Formula  Space group  System  Theory  Remark  Result  measured
Ga2PC2  I4/mmm, tetragonal  -  PBE  -  electronic DOS in a window of about ±0.2 eV centered on the Fermi energy 0.355 states/eV per atom  -
cubic barium zirconium oxide  Pm-3m, cubic  +2.4% [111] uniaxial strain, lateral dimensions fixed  revPBE  -  average electron effective mass 0.52 mₑ  -
PbCdS2  R-3m, rhombohedral  -  PBEsol  -  VRH shear modulus G 27.63 GPa; E_Hill 73.43 GPa; c11 106.3 GPa; c12 54.11 GPa; c13 55.60 GPa  -
BaFe2ZrO6  P4/mmm, tetragonal  -  HSEsol  -  max. atomic spin moment m_s 4.234 μB  -
Mg2ZnO3  C2/m, monoclinic  C2/m configuration, 44% heteroatomic pairs  r²SCAN  -  E_form -2.55 eV per atom  -
GdNiO3  Pm-3m  at 3 GPa  PBEsol  -  calculated bandgap 0.00 eV  -
CsRbGe2Br6  Pm, monoclinic  -  LDA  -  atomic volume 32.1 Å³ per atom  -
MnFe3  Pm-3m, cubic  -  r²SCAN  doubtful: it includes the strain energy of another functional's geometry  E_form 0.68 eV per atom  -
Mn2IrC2  Cmcm, orthorhombic  -  PBE  -  net spin moment 0.00 Bohr magnetons per atom  -
Pt3Cd3Sn2  Pm, monoclinic  uniaxial strain ε = +2% along [001]  PBE  -  atomic volume 20.9 Å³ per atom  -
CdZn3Se2Te2  Pm  -2.4% biaxial strain in the (001) plane  HSE06@PBE  -  calculated lowest direct band-gap energy E_dir 1.376 eV  -
CdZnTe2  I-42d, tetragonal  -  PBEsol  -  atomic volume 30.7 Å³ per atom  -
Ge2SiP3  -  free-standing 2D crystal, +3% equibiaxial in-plane strain  PBE  -  nearest-neighbor distance averaged over all atoms 2.356 Å; vertical distance between the top and bottom atoms 4.792 Å; shortest center-to-vertex distance in the Ge coordination polyhedron 2.385 Å; longest Ge bond length in the first coordination shell 2.502 Å  -
Zr3AlC2 MAX phase  P63/mmc  -  revPBE  -  atomic volume 16.2 Å³ per atom  -
Mn2AuNiSb2  P-62m  -  PET-OMat-S (machine-learned potential)  -  atomic volume 18.7 Å³ per atom  -
monoclinic caustic soda  -  under biaxial strain of +2% in the (001) plane, other dimensions fixed  PBEsol  without LO-TO splitting  highest Γ-point phonon frequency 3673 cm^-1  -
barium dichloride  P-62m, hexagonal  -3% [0001] uniaxial strain, lateral dimensions fixed  PBE0@PBE  -  calculated lowest direct band-gap energy E_dir 6.459 eV  -
GaAl4As5  Cm, monoclinic  -  r²SCAN  -  E_form -0.60 eV per atom  -
A-type lanthanum sesquioxide  -  -  r²SCAN  doubtful: it includes the strain energy of another functional's geometry  E_form -3.68 eV per atom  formation enthalpy = -3.879 eV/atom
CrVF6Cl2  Fm-3m  -  PET-OMat-S (machine-learned potential)  -  K_0 102 GPa  -
InGa2As2Sb  Imm2, orthorhombic  -  PBEsol  without LO-TO splitting  highest Γ-point phonon frequency 255 cm^-1  -
BaCaTi2O6  Pm  on the lattice of BaSrTi2O6  PBE  -  nearest-neighbor distance averaged over all atoms 2.026 Å; average of the 12 shortest interatomic distances from the Ca site 2.813 Å  -
Pb2SSe  R-3m, rhombohedral  -  rev-vdW-DF2  -  ρ_calc 7.821 g/cm3; nearest-neighbor distance averaged over all atoms 3.013 Å; a-axis lattice constant 4.289 Å; unit cell dimension c 21.01 Å; smallest separation between any lead atom and another atom 2.994 Å  -
HfSSe  -  free-standing 2D crystal, uniaxially strained by +3.2% along a shortest lattice vector, transverse dimensions unchanged  PBEsol  doubtful  average electron effective mass 0.37 mₑ  -